At the r2SCAN+U level, Zn2FeO3 (I-4m2) shows a magnetic moment of 0.00 μB/atom. According to PBE, CrSeCl (P3m1) has a magnetic moment of 1.00 μB/atom. At the r²SCAN level, LuYF6 (P-1) shows a magnetic moment of 0.00 μB/atom. At the r²SCAN level, LiRhBe (P4/nmm) shows a magnetic moment of 0.00 μB/atom. According to r2SCAN+D4, Cu3Si2Te2O13 (P-1) (remark: the magnetic order is undecided) has a magnetic moment of 0.05 μB/atom. According to PBE, Sr3SnS (Pnma) has a magnetic moment of 0.00 μB/atom. According to HSEsol, AgGaSi2P4 (I-42m) has a magnetic moment of 0.00 μB/atom. According to r²SCAN, CaMn4Sn2 (P42/mnm) has a magnetic moment of 0.00 μB/atom. At the r2SCAN+rVV10 level, K3Cu8S8 (C2/m) shows a magnetic moment of 0.00 μB/atom. At the r²SCAN level, palladium difluoride (Immm) shows a magnetic moment of 0.00 μB/atom. At the r²SCAN level, Pd6In2Si (P-62m) shows a magnetic moment of 0.00 μB/atom. At the r²SCAN level, BaSrRu2O6 (I4/mmm) shows a magnetic moment of 0.42 μB/atom. At the r2SCAN+rVV10 level, CsInCl3 (Fm-3m) shows a magnetic moment of 0.00 μB/atom. At the r²SCAN level, Tl4Mn3Cl12 (I4/mmm) shows a magnetic moment of 0.00 μB/atom. At the r2SCANh level, lead tungsten oxide (Cmc21) shows a magnetic moment of 0.00 μB/atom. According to r2SCAN+rVV10, mercuric peroxide (C2/m) has a magnetic moment of 0.00 μB/atom. At the r²SCAN level, EuSbO2I (Cmcm) shows a magnetic moment of 1.40 μB/atom. At the r²SCAN level, Hf2Ag (I4/mmm) shows a magnetic moment of 0.00 μB/atom. According to r2SCAN+rVV10, Sr2SbBr (R-3m) has a magnetic moment of 0.00 μB/atom. At the HSE06 level, wolframite-type magnesium wolframate shows a magnetic moment of 0.00 μB/atom. At the r²SCAN level, Tl2GaTa3O10 (P1) shows a magnetic moment of 0.00 μB/atom. At the r2SCAN+rVV10 level, KBaTa2S6 (P-6m2) shows a magnetic moment of 0.00 μB/atom. At the r2SCAN+U+rVV10 level, CoVCl6 (R-3) (remark: the magnetic order is undecided) shows a magnetic moment of 0.00 μB/atom. At the r²SCAN level, YScGe (Pnma) shows a magnetic moment of 0.61 μB/atom.